Computed values

## antimony trifluoride [Ama2]
HSE06+D3 results
wavenumber of the lowest-lying optical phonon at the Brillouin zone centre (negative if imaginary): 66.29 cm^-1

## WMnAl [I4mm], on the lattice of CrMnAl
HISS results
wavenumber of the lowest-lying optical phonon at the Brillouin zone centre (negative if imaginary): 286.4 cm^-1

## Sc2Te [P-3m1]
PBEsol results
wavenumber of the lowest-lying optical phonon at the Brillouin zone centre (negative if imaginary): 158.7 cm^-1

## LiTlMoF₆ [P312]
r2SCAN results
wavenumber of the lowest-lying optical phonon at the Brillouin zone centre (negative if imaginary): -1148 cm^-1

## Mg₅Y [Cmmm], +2.4% shear strain between [001] and [100]
r2SCAN results
wavenumber of the lowest-lying optical phonon at the Brillouin zone centre (negative if imaginary): 139.2 cm^-1

## Al5C3N [P63mc]
r2SCAN results
wavenumber of the lowest-lying optical phonon at the Brillouin zone centre (negative if imaginary): 84.47 cm^-1
mean electronic dielectric constant ε_∞: 6.477
long-wavelength refractive index n_∞ averaged over polarisation directions: 2.545

## TiAg3Se4 [P-43m]
PBEsol results
wavenumber of the lowest-lying optical phonon at the Brillouin zone centre (negative if imaginary): 31.67 cm^-1

## C4F12P2 [P-1]
r²SCAN+D3(BJ) results
wavenumber of the lowest-lying optical phonon at the Brillouin zone centre (negative if imaginary): 17.11 cm^-1